Simulation summary

Calculations on BaRu2O6 (space group No. 162) with hybrid DFT (HSE06) yield a total magnetic moment per atom of 0.00 μB per atom.
Calculations on Co4Pt5Sb (space group No. 83) with DFT (r2SCAN) yield a total magnetic moment per atom of 0.94 μB per atom.
With DFT (r2SCAN), we obtain for Mn3PtSb2 (space group No. 122) a total magnetic moment per atom of 0.84 μB per atom.
Calculations on Ag3AlP2 (space group Pm) with r2SCAN+rVV10 yield a total magnetic moment per atom of 0.00 μB per atom.
Calculations on BaRuO4 (space group No. 141) with DFT (r2SCAN) yield a total magnetic moment per atom of 0.00 μB per atom.
Calculations on SrInRhO4 (space group P21/c) with DFT (r2SCAN) yield a total magnetic moment per atom of 0.00 μB per atom.
With r2SCAN+U, we obtain for Na4Fe3AlO8 (space group No. 1) a total magnetic moment per atom of 0.00 μB per atom.
With r2SCANh, we obtain for BaSbO3 (space group No. 225) a total magnetic moment per atom of 0.00 μB per atom.
With r2SCAN+U, we obtain for FeF3 (space group No. 136) a total magnetic moment per atom of 0.00 μB per atom.
With DFT (r2SCAN), we obtain for NiAuS2 (space group No. 166) a total magnetic moment per atom of 0.00 μB per atom.
Calculations on Y2CoTi2N5 (space group Cm) with DFT (r2SCAN) (remark: the magnetic order is undecided) yield a total magnetic moment per atom of 0.11 μB per atom.
Calculations on CdMoS2 (space group No. 187) with DFT (r2SCAN) yield a total magnetic moment per atom of 0.00 μB per atom.
With DFT (r2SCAN), we obtain for MoNi4P (space group No. 11) (remark: the magnetic order is undecided) a total magnetic moment per atom of 0.22 μB per atom.
Calculations on AlSi2Bi (space group No. 139) with r2SCAN+rVV10 yield a total magnetic moment per atom of 0.00 μB per atom.
With r2SCAN+U, we obtain for Mn3WO6 (space group No. 7) a total magnetic moment per atom of 0.00 μB per atom.
Calculations on Y2Mg3P4 (space group No. 166) with r2SCAN+rVV10 yield a total magnetic moment per atom of 0.00 μB per atom.
Calculations on CoFeSc2AlO7 (space group No. 186) with r2SCAN+U yield a total magnetic moment per atom of 0.00 μB per atom.
Calculations on LiZr8CoPd8Pb8 (space group No. 111) with DFT (r2SCAN) yield a total magnetic moment per atom of 0.00 μB per atom.
With DFT (r2SCAN), we obtain for MoCo3Ni3 (space group R3) a total magnetic moment per atom of 0.90 μB per atom.
Calculations on Al3C (space group No. 164) with DFT (r2SCAN) yield a total magnetic moment per atom of 0.00 μB per atom.
Calculations on Ti2SiS5 (space group No. 1) with r2SCAN+rVV10 yield a total magnetic moment per atom of 0.05 μB per atom.
With DFT (r2SCAN), we obtain for Be3In2O4 (space group No. 20) a total magnetic moment per atom of 0.00 μB per atom.
With DFT (r2SCAN), we obtain for CuGa3O6 (space group No. 53) a total magnetic moment per atom of 0.00 μB per atom.
Calculations on SrCuN (space group P42/mmc) with DFT (r2SCAN) yield a total magnetic moment per atom of 0.00 μB per atom.
With DFT (r2SCAN), we obtain for Ca2MoCu (space group Pmma) a total magnetic moment per atom of 0.00 μB per atom.
Calculations on BiScIrO6 (space group No. 163) with r2SCAN+rVV10 yield a total magnetic moment per atom of 0.00 μB per atom.
Calculations on TiBN2 (space group C2) with DFT (r2SCAN) yield a total magnetic moment per atom of 0.00 μB per atom.
Calculations on Ca3YW6Si8 (space group No. 1) with DFT (r2SCAN) yield a total magnetic moment per atom of 0.00 μB per atom.
With vdW-DF-cx, we obtain for Nd2NI3 (space group No. 2) (remark: 4f moments left out) a total magnetic moment per atom of 0.00 μB per atom.
With DFT (r2SCAN), we obtain for Mn3FeB16 (space group No. 10) a total magnetic moment per atom of 0.03 μB per atom.
Calculations on SmAlSF4 (space group P-1) with r2SCAN+rVV10 (remark: 4f moments left out) yield a total magnetic moment per atom of 0.00 μB per atom.
With DFT (r2SCAN), we obtain for V2GeAs (space group No. 11) a total magnetic moment per atom of 0.00 μB per atom.